First-principles data

r2SCAN on HSE06 geometries gives a substitutional Sb dopant adjacent to a substitutional Zn dopant (SbSi–ZnSi) in elemental silicon (Si) (charge 0, spin 1/2, about Cs symmetry, nucleus: Si with 4 Si at 2.35 to 2.36 Å, 3.79 Å from the atom with the most spin, mean of 2 alike, the lower in isotropic coupling's size of 2 such) (remark: probably depends on the cell's size; the isotropic part lacks core polarization) a Fermi-contact hyperfine coupling a for silicon-29 of -6.19 MHz and a ²⁹Si dipolar hyperfine coupling T (A∥ = a_iso + 2T) of -2.29 MHz.

HSE06 predicts that a Si-site vacancy (VSi) in 4H-carborundum (P6_3mc, No. 186) (4H polytype, charge -2, spin 1, on the quasi-cubic site of Si, about Cs symmetry, nucleus: Si with 4 C at 1.82 to 1.91 Å, 3.68 Å from the atom with the most spin, mean of 4 alike) (remark: not fully relaxed; the isotropic part lacks core polarization) has a Fermi-contact hyperfine coupling a for silicon-29 of 13.8 MHz and a ²⁹Si dipolar hyperfine coupling T (A∥ = a_iso + 2T) of 0.32 MHz.